DFT results

r2SCAN shifted to the HSE06 gap run on FrNO2 in P3121 finished: refractive index perpendicular to the c axis at 589 nm = 1.61, index of refraction for c-polarized light (589 nm) = 1.73
r²SCAN run on K2Ca4Si8O21 in P-1 finished: energy separation ΔE to the next valence band = 0.02 eV
r²SCAN run on FrK2Yb(PO4)2 in P-3m1 finished: opposite-spin valence band edge below the VBM = 0.16 eV, spin splitting between the conduction band edges = 4.59 eV
r²SCAN run on Rh2Pd13 in P-1 finished: volume = 15 Å^3/atom
r2SCAN+rVV10 shifted to the HSE06 gap run on KYPuCl6 in P-31c finished: calculated absorption onset energy minus bandgap = 0.06 eV, direct absorption onset at α = 10 μm⁻¹ = 1.86 eV, α_dir(589 nm) = 22 per μm, ideal solar cell efficiency η (thickness L = 0.5 μm, direct absorption) = 26.4 %
r²SCAN run on Hf4V3Mn5 in Amm2 finished: avg. Bader charge (Hf) = 1.11 e, avg. Bader charge (V) = 0.00 e, avg. Bader charge (Mn) = -0.89 e
r²SCAN run on YNiIO6 in P312 finished: ab-plane effective electron mass = 0.79 m0, conduction-band effective mass along c = 0.62 m0
r²SCAN run on TiTaNbW in F-43m finished: 400–700 nm absorption cross section per volume of a sphere in water in the small-particle limit = 14 μm²/μm³, 700–1350 nm absorption cross section per volume of a sphere in water in the small-particle limit = 5.5 μm²/μm³
r²SCAN run on Zr2FeCo3 in R-3m finished: partial DOS of Zr 4d states at EF per eV and Zr atom = 0.83, partial DOS of Fe 3d states at EF per eV and Fe atom = 0.37, partial DOS of Co 3d states at EF per eV and Co atom = 0.57
r2SCAN+U shifted to the HSE06 gap run on Tl3Mn2CrF9 in C2/m finished: calculated absorption onset energy minus bandgap = 0.72 eV, direct absorption onset at α = 10 μm⁻¹ = 5.63 eV, α_dir(589 nm) = 0.00 per μm, ideal solar cell efficiency η (thickness L = 0.5 μm, direct absorption) = 2.5 %
r2SCAN+U run on Rb2Cu3RhF12 in R-3m finished: nearest-neighbour bond length d(Cu–F) = 1.90 Å, nearest-neighbour bond length d(Rh–F) = 1.92 Å, nearest-neighbour bond length d(Rb–F) = 2.95 Å
r²SCAN run on Fe8Sn2B3 in Pmmn finished: Sn-site Vzz = 11.9 ×10²¹ V/m², Sn-site field-gradient asymmetry parameter = 0.85